When the (100) Pd5Au2Zn2 surface (C2/m) (11.2-Å-thick slab) is calculated with WC (remark: doubtful: it includes the strain energy of another functional's geometry), the γ_surf is 1.61 J m-2.
We ran r²SCAN+rVV10 on the (100) CaRh2Ge2 surface (I4/mmm) (4.1-Å-thick slab) and found that its γ_surf is 1.71 J m-2.
We ran DFT (PBEsol) on the (11-20) Mn6CN2 surface (P-31m) (4.7-Å-thick slab) and found that its γ_surf is 2.60 J m-2.
When the (110) Au3Ag7 surface (C2/m) (7.8-Å-thick slab) is calculated with DFT (PBEsol), the γ_surf is 1.21 J m-2.
We ran N12 on the (11-20) surface of ScInTe2 (R-3m) (10.4 Å film) (remark: doubtful: it includes the strain energy of another functional's geometry) and found that its γ_surf is 0.39 J m-2.
When the (11-20) CoAg2Al2 surface (R3m) (8.4-Å-thick slab) is calculated with r²SCAN+rVV10 (remark: doubtful: it includes the strain energy of another functional's geometry), the γ_surf is 1.32 J m-2.
We ran PET-OMat-S (machine-learned potential) on the (001) Fe4Co3 surface (I4/mmm) (9.8-Å-thick slab) and found that its γ_surf is 2.69 J m-2.
We ran r²SCAN+SOC on the (110) TaWMo2 surface (P4/mmm) (4.5-Å-thick slab) (remark: doubtful: it includes the strain energy of another functional's geometry) and found that its γ_surf is 3.12 J m-2.